Crystal	Space group	Method	Reflectance trough wavelength [nm]	dip reflectance [%]
Pd₂ZnIn	Fm-3m	DFT-r2SCAN	410	30